DFT results

crystal & system & method & remark & isotropic ¹¹⁵In hyperfine coupling [MHz] & principal ¹¹⁵In hyperfine value (smallest in size) [MHz] & principal ¹¹⁵In hyperfine value (middle in size) [MHz] & principal ¹¹⁵In hyperfine value (largest in size) [MHz] \\
\hline
melt-quenched amorphous InGaZnO$_{4}$ (quench rate 270 K/ps) & In atom (neighbours O at 2.11, 2.16, 2.21 and 2.23 Å; nearest metal Zn at 2.86 Å; 3.44 Å from the defect) with the most spin in its sphere at an O vacancy holding one H (charge 0; as H on metal; the missing O was bonded to 1 In and 2 Ga; nearest metals Ga at 1.7 Å, Ga at 1.7 Å, Zn at 2.9 Å, In at 3.4 Å and Zn at 3.5 Å) & LAK on r2SCAN geometries & not checked against measurements; a learned potential made the glass; the isotropic part lacks core polarization; this form is never the stable one in HSE06 & 3767 & 3681 & 3683 & 3938 \\
amorphous indium gallium zinc oxide with an atomic ratio of In:Ga:Zn = 4:2:3 & In atom (neighbours O at 2.06, 2.11, 2.16, 2.18 and 2.26 Å; nearest metal In at 3.15 Å; 5.34 Å from the defect) at an O vacancy holding one H (charge 0; as H on metal; the missing O was bonded to 2 In and 1 Zn; nearest metals Zn at 1.8 Å, In at 1.8 Å, In at 3.3 Å, Ga at 3.5 Å and In at 3.5 Å) & r2SCAN & not checked against measurements; a learned potential made the glass; it may ionize in a larger cell; this method's Ga and In couplings were 30 to 70% too small in two measured radicals; the isotropic part lacks core polarization; this form is never the stable one in HSE06 & 84.9 & 83.4 & 83.4 & 87.8 \\
a-InGaO (In:Ga = 3:1) & In atom (neighbours O at 2.03, 2.09, 2.13 and 2.24 Å; nearest metal In at 2.90 Å; 2.02 Å from the defect) at an O vacancy with one H 3.4 Å away (charge 0; as H on metal; the missing O was bonded to 2 In and 1 Ga; the metals nearest to the vacant site are In at 2.0 Å, In at 2.1 Å, In at 3.4 Å, In at 3.5 Å and In at 3.7 Å) & HSE06 on r2SCAN geometries & not checked against measurements; a learned potential made the glass; this method's Ga and In couplings were 30 to 70% too small in two measured radicals; the isotropic part lacks core polarization; this form is never the stable one in HSE06 & 1489 & 1419 & 1424 & 1623 \\